Calculated properties

## amorphous GeO2, reaction Ge-O + H2O → Ge-OH + H-O of one molecule with one Ge-O bond, at one 1.75 Å bond picked for a low transition state, with the attacked Ge bonded to 4 O, and the leaving O to 2 Ge at an angle of 126° to the bond
PBE0-D3(BJ) on r2SCAN+rVV10 geometries results
remark: the same calculation in r2SCAN+rVV10 missed its lab check on reaction energies; a learned potential made the glass
energy change on reaction, starting from the free gas and the gas-free glass (negative when favoured): -0.66 eV

## cyclo[C(CHCH)CHCHCHCH]* → cyclo[C(CHCH)CCHCHCH]* + H* on Ir(211)
r2SCAN+rVV10//rev-vdW-DF2 results
remark: not checked against measurements
surface reaction energy ΔE, each adsorbate in its own cell: -0.46 eV

## reaction Ru(PhEt)(chd)* + O* → Ru(cyclo[C(CHCH3)CHCHCHCHCH])(chd)* + OH* on Ru(10-11), PhEt: ethylbenzene, chd: 1,3-cyclohexadiene
optB88-vdW//rev-vdW-DF2 results
remark: this method puts whole depositions too far uphill
surface reaction energy ΔE, each adsorbate in its own cell: -2.73 eV

## bond cleavage in Ta(NH)Cl5* yielding Ta(NH)Cl4* + Cl* on ε-TaN(10-11) terminated by N atoms
optB88-vdW//rev-vdW-DF2 results
remark: this method puts whole depositions too far uphill; a bond is so stretched that an adsorbate may be little more than its pieces
surface reaction energy ΔE, each adsorbate in its own cell: -2.40 eV

## reaction HCOOH* + O* → HCOO* + OH* on the Mo(321) surface
RPBE//rev-vdW-DF2 results
remark: not checked against measurements
surface reaction energy ΔE, each adsorbate in its own cell: -0.82 eV

## amorphous AlOF, ligand transfer F* + Sn(acac)2 → acac* + SnF(acac), which hands acac to a top Al atom (originally bonded to 4 F and 2 O), 1.39 nm² surface cell
r2SCAN+rVV10 results
remark: not checked against measurements; one site of one small amorphous model; the product has a lower form; the starting site has a lower form
ΔEr from isolated reactants to desorbed products: 1.15 eV
product desorption energy: 0.94 eV

## amorphous Al2O3 with 7.2×10¹⁴ OH/cm², reaction [C2H5O]* + Mo(cht)(CO)3 → [C2H5O]Mo(cht)(CO)2* + CO (Mo(cht)(CO)3 = tricarbonyl(cycloheptatriene)molybdenum) at a full inhibitor layer of ethanol (bound by EtOH + OH* → C2H5O* + H2O; 5.4 per nm²), less one molecule per cell,, 1.11 nm² supercell
r2SCAN+rVV10 results
remark: not checked against measurements; one patch of a glass that a learned potential made; the slab has a lower form
energy of the adsorbed products relative to the separated reactants: 0.27 eV
overall energy change of reaction from isolated reactants to isolated products: 0.29 eV

## amorphous HfO2 with 6.7×10¹⁴ OH/cm², reaction O-H* + Ru(tmm)(CO)3 → O-Ru(CO)3(tmm·H)* (Ru(tmm)(CO)3 = tricarbonyl(trimethylenemethane)ruthenium) at a full inhibitor layer of acetylacetone (enol) (bound by Hacac + OH* → C5H7O2* + H2O; 3.3 per nm²), 1.19 nm² supercell
ωB97M-V//r2SCAN+rVV10 results
remark: not checked against measurements; a surface atom is drawn up, over an unknown barrier; one patch of a glass that a learned potential made
energy of the adsorbed products relative to the separated reactants: 2.21 eV

## hydrogenated amorphous silicon carbonitride (SiCN:H) with 39% H (modelled as Si36N22C28H54), reaction Si-CH3 + NH3 → Si-NH2 + CH4 of one molecule with one Si-CH3 bond, at one 1.86 Å bond picked for a low transition state, with the attacked Si bonded to 2 N and 2 C, and the leaving C to 3 H and 1 Si at angles of 110°, 111° and 112° to the bond
rev-vdW-DF2 on r2SCAN+rVV10 geometries results
remark: the same calculation in r2SCAN+rVV10 missed its lab check on reaction energies; the glass is a bond-switching model
energy of reaction (referenced to the free gas and pristine glass, with the byproduct desorbed to the gas phase, negative when favorable): -0.63 eV

## surface reaction Al(CH3)2Cl(ads) + TiI4(ads) → Al(CH3)2ClI(ads) + TiI3(ads) on Al-terminated Al3Ti(110)
optB88-vdW//rev-vdW-DF2 results
remark: this method puts whole depositions too far uphill; an adsorbate has partly split
surface reaction energy ΔE, each adsorbate in its own cell: -0.18 eV

## the reaction SiBrN(CH3)2* → SiN(CH3)2* + Br* on Si-terminated tetragonal WSi2(112)
optB88-vdW//rev-vdW-DF2 results
remark: not checked against measurements
surface reaction energy ΔE, each adsorbate in its own cell: -0.15 eV

## a-Si3N4 with 4.3 NH2/nm² and 4.3 NH/nm², reaction N-H* + Ru(EtCp)(NC4H4) → N-Ru(NC4H4)* + EtCpH (Ru(EtCp)(NC4H4) = (ethylcyclopentadienyl)(pyrrolyl)ruthenium), 1.16 nm² supercell
HSE06-D3(BJ)//r2SCAN+rVV10 results
remark: not checked against measurements; its edge-sharing tetrahedra may be unusually reactive; one patch of a glass that a learned potential made; the slab has a lower form
energy of the adsorbed products relative to the separated reactants: 0.91 eV